Q: What does PET-OMat-S+D3(BJ) (machine-learned potential) give for the neutral Te_S defect (site 3 of 3) in monoclinic Bi₂Sb₂S₃Te₃ in Cm (pure-element reservoirs, 30-atom supercell)?
A: The defect formation energy is 0.4 eV.

Task: estimate the DFT (PBEsol) result for the neutral V_Sb defect (4-fold site) in tetragonal Pd₂LaSb₂ in P4/nmm (pure-element reservoirs, 30-atom supercell).
Answer: defect formation energy 1.4 eV

Q: What does DFT (PBE) give for a neutral Al-on-Cu antisite in NiCuAl in P3m1 (27-atom cell, from the pure elements)?
A: The defect formation energy is -0.7 eV.

Q: What does SevenNet-0 (machine-learned potential) give for a neutral O interstitial in Ga3Al5As8 in P3m1 (48-atom cell, from the pure elements)?
A: The defect formation energy is -1.2 eV.

Q: What does DFT-LDA give for a neutral Ni-on-Co antisite in CoNiO3 in R-3 (40-atom cell, from the pure elements) (remark: doubtful: it includes the strain energy of another functional's geometry)?
A: The defect formation energy is 0.8 eV.

Q: What does DFT (PBEsol) give for a neutral Ge vacancy (next to 1 C) in Ge3C in R3m (28-atom cell, Ge-rich) (remark: doubtful: it includes the strain energy of another functional's geometry)?
A: The defect formation energy is 0.6 eV.

Task: estimate the PET-OMat-S (machine-learned potential) result for a neutral Cu interstitial in HfZrTi2O8 in P2 (36-atom cell, from the pure elements).
Answer: defect formation energy 2.1 eV

Q: What does r2SCAN meta-GGA give for the neutral Teᵢ defect in trigonal ZrTe₂ in P3̄m1 (tellurium-rich, 27 atoms/cell) (remark: doubtful: it includes the strain energy of another functional's geometry)?
A: The defect formation energy is 3.9 eV.

Task: estimate the r2SCAN meta-GGA result for the neutral V_Fe defect in tetragonal NiFeB₂ in I4̄m2 (pure-element reservoirs, 32-atom supercell) (remark: doubtful: it includes the strain energy of another functional's geometry).
Answer: defect formation energy 1.5 eV

Task: estimate the DFT (PBEsol) result for the neutral Oᵢ defect in tetragonal InScN₂ in P4/mmm (pure-element reservoirs, 32-atom supercell).
Answer: defect formation energy 0.5 eV

Q: What does PET-OMat-S (machine-learned potential) give for the neutral As_In defect (site 1 of 2) in rhombohedral AlGaIn₂As₄ in R3m (pure-element reservoirs, 32-atom supercell)?
A: The defect formation energy is 1.3 eV.

Task: estimate the PET-OMat-S (machine-learned potential) result for the neutral Arᵢ defect in tetragonal ZnCu₂GeTe₄ in I4̄ (referenced to the elemental phases, 40 atoms per supercell, biaxial ε∥ = +0.8% in (001)).
Answer: defect formation energy 3.1 eV